At the DD-PBE0 on HSE06 geometries level, the B-Ga pair (B_Ga–Ga_As) in gallium(III) arsenide (charge -1, spin 1/2, about Cs symmetry, nucleus: As with 4 Ga at 2.45 to 2.51 Å, 3.95 Å from the atom with the most spin, mean of 2 alike) shows a ⁷⁵As NQCC of 22.8 MHz and an atomic spin population (Voronoi partitioning) of 0.075 electrons. At the DD-PBE0 on HSE06 geometries level, As on Si's site next to Sc on Si's site in 4H-SiC (P63mc) (4H polytype, charge +1, spin 1/2, on the hexagonal site of Si and the quasi-cubic site of Si, about Cs symmetry, nucleus: As with 4 C at 1.88 to 1.94 Å, part of the defect, 5.11 Å from the atom with the most spin) shows a ⁷⁵As NQCC of -20.6 MHz and an atomic spin population (Voronoi partitioning) of 0.000 electrons. According to DD-PBE0 on HSE06 geometries, the As-Mg pair (As_C–Mg_C) in cubic diamond (carbon) (charge 0, spin 1/2, about C3v symmetry, nucleus: As with 3 C at 1.83 to 1.84 Å and 1 Mg at 2.19 Å, part of the defect and with the most spin) has a ⁷⁵As NQCC of -92.6 MHz and an atomic spin population (Voronoi partitioning) of 0.244 electrons.